Simulation summary

amorphous Si36O75H6 cell representing SiO2 with one OH per six silicon atoms, reaction Si-OH + HCl → Si-Cl + H2O of one molecule with one Si-OH bond, at one 1.62 Å bond picked for a low product, with the attacked Si bonded to 4 O, and the leaving O to 1 H and 1 Si at an angle of 124° to the bond, with the molecule beside it, before it reacts; r²SCAN+rVV10 (remark: the glass is a bond-switching model); d(Si–O) between the attacked and leaving atoms 1.61 Å; Si–Cl distance (attacked atom to the molecule's Cl) 4.19 Å; d(Cl_molecule–H_transferred) 1.31 Å; distance between the leaving O and the transferred H 3.15 Å
a free-standing (-201) film of 6 cation layers cut from β (C2/m) Ga2O3, indexed on a 12.2 × 3.0 × 5.8 Å cell, 2×1 cell, with 4 HF taken up on each face per 45 Å² cell; one-shot HSE06 on r²SCAN+rVV10 orbitals and geometries (remark: not checked against measurements; sensitive to the arrangement of H); change in ionization potential relative to the bare film (from the bulk VBM, averaged over both surfaces) -1.49 eV
zinc-blende GaAs (F-43m), Ag on Ga's site, charge -2; DFT-r2SCAN; Ag-As bond length (4 nearest As atoms) 2.51 Å; k_stretch(Ag–As) for the 4 nearest As atoms 4.9 eV/Å²
the reaction Al(CH3)2ClF* → Al(CH3)2F* + Cl* on Al-terminated γ-TiAl(110); harmonic transition-state theory on RPBE//rev-vdW-DF2; decadic logarithm of the forward rate coefficient in s⁻¹ at 200 °C 5.6; decadic logarithm of the forward rate coefficient in s⁻¹ at 300 °C 6.8; decadic logarithm of the forward rate coefficient in s⁻¹ at 400 °C 7.6; log10 of the backward rate constant in site⁻¹ s⁻¹ at 300 °C and unit coverages 11.1
MoCl4(g) → Mo(s) + 2 Cl2(g); optB88-vdW//rev-vdW-DF2 (remark: this method missed its lab check, putting depositions too far uphill); ΔE_rxn (electronic) 4.15 eV; reaction free energy ΔG(T = 200 °C, pi = 1 bar for each gas) 3.67 eV; reaction free energy ΔG(T = 300 °C, pi = 1 bar for each gas) 3.58 eV; reaction free energy ΔG(T = 400 °C, pi = 1 bar for each gas) 3.48 eV
gaseous Ir(MeCp)(chd)⁻, doublet, rearranged, anion of: (1,3-cyclohexadiene)(methylcyclopentadienyl)iridium; ωB97X-D3(BJ) (remark: the ion is at best metastable); shortest iridium–carbon distance 2.064 Å
B- and P-doped silica glass with B:P:Si = 3:2:14 (simulated as Si28B6P4O75), reaction P-O + NH3 → P-NH2 + H-O of one molecule with one P-O bond, at one 1.58 Å bond picked for a low transition state and for a low product, with the attacked P bonded to 4 O, and the leaving O to 1 P and 1 Si at an angle of 122° to the bond, at the transition state; r²SCAN+rVV10 (remark: the glass is a bond-switching model); atoms-in-molecules (AIM) charge on the P undergoing attack 3.61 e; Bader effective charge of the departing O atom -1.51 e; Bader charge of the nitrogen from the molecule -1.47 e; net atomic charge of the transferred H from Bader analysis 0.57 e
InGaZnO4 in a low-density amorphous state at 5.24 g/cm³, In atom (with a share of the trapped electrons; neighbours O at 2.09, 2.14 and 2.18 Å; nearest metal In at 2.90 Å; 3.9 Å from the defect) at an O vacancy holding one H (charge -1; as H on metal; the missing O was bonded to 2 Ga and 1 Zn; nearest metals Ga at 1.8 Å, Ga at 1.9 Å, Zn at 2.4 Å, Zn at 3.1 Å and Zn at 3.3 Å); HSE06 ΔSCF on r²SCAN geometries (remark: not checked against measurements; a learned potential made the glass; metals trap two of the electrons, and in HSE06 such forms are almost never as stable as charge +1; without the cell's charged background, about 0.2 eV higher per unit of positive charge); ΔEB(In 3d) with respect to the pristine-film In average -0.59 eV
Σ75 (7-51)[11-2] symmetric tilt grain boundary in diamond-cubic Ge; DFT-HSE06 (remark: from thin grains and few k-points, so it can be tenths of an eV off); computed energy gap 0.67 eV; EHO − E_VBM(bulk) -0.11 eV; lowest unoccupied state relative to the bulk CB minimum -0.15 eV
gas-phase reaction Y(dmap)3 → Y(dmap)2 + dmap, dmap: 1-dimethylamino-2-propoxo; ωB97M(2)//PBE0-D3(BJ) (remark: not checked against measurements; the functionals disagree widely); bond dissociation enthalpy at 298 K 539.0 kJ/mol
boron-doped AlN, hexagonal BN-like polymorph with planarity enforced, 4.17% cation-site doping, in-plane lattice fixed to that of wurtzite (0001) at +1% biaxial strain, one Al46B2N48 special quasirandom structure; DFT-r2SCAN (remark: not checked against measurements); a lattice parameter 3.117 Å; lattice parameter c 4.437 Å
La on Zr's site in a stack of monoclinic ZrO2(010) between TiN(001) electrodes with 5.5 more O per nm², interface 1, m-ZrO2 side, 5.9 Å from the electrode's surface plane, site bonded to 7 O, 9.2×10¹³ /cm²; DFT-HSE06 (remark: one site in one model); stable charge state for EF at the electrode Fermi level -1 e; Bader charge transfer from defect to electrode, in electrons gained by the electrode -0.30; nearest-neighbor distance of the La atom, to O 2.22 Å; atoms-in-molecules (AIM) net charge on the lanthanum atom 2.18 e
O interstitial in amorphous In-Ga-Zn-O (In:Ga:Zn = 10:1:1), at a site where it relaxes in charge state 0 to a peroxide ion, with O–In bonds of 2.18 and 2.26 Å on one O and 2.16 and 2.22 Å on the other; HSE06 (relaxed in HSE06) (remark: a learned potential made the glass; not checked against measurements, and a related check on crystals missed; one site in one model); trap depth Ec − Et (-1/0) 0.20 eV; trap depth Ec − Et (-2/-1) 0.85 eV; trap level Et − Ev (-2/0) 1.62 eV; trap level Et − Ev (-1/0) 1.95 eV; trap level Et − Ev (-2/-1) 1.29 eV
N adatom on a freestanding InSe monolayer; dielectric-dependent range-separated hybrid r²SCAN (remark: the same atoms are lower as another defect; such values missed their lab check); trap level Et − Ev (0/+1) 0.88 eV; trap depth Ec − Et (0/+1) 2.30 eV; charge-state transition energy E(+1/0) on the absolute vacuum scale -6.07 eV; trap level Et − Ev (-1/0) 2.62 eV; trap depth Ec − Et (-1/0) 0.56 eV; charge-state transition energy E(0/-1) on the absolute vacuum scale -4.33 eV
layered hexagonal (held flat) GaN with La on 16.7% of the cation sites, clamped to the wurtzite phase's (0001) plane at +3% biaxial strain, one quasi-random Ga40La8N48 cell; r²SCAN+rVV10; effective coordination number of gallium 3.5; average length of bonds to Ga 1.939 Å; effective coordination number of lanthanum 4.3; average length of bonds to La 2.363 Å; effective coordination number of nitrogen 3.0; average length of bonds to N 1.944 Å
Rh (Fm-3m, No. 225), solute Ir atoms; RPBE on r²SCAN geometries (remark: the same calculation in r2SCAN missed its lab check on differences between solutes); equilibrium Ea for diffusion via vacancies, from the ground-state site 3.83 eV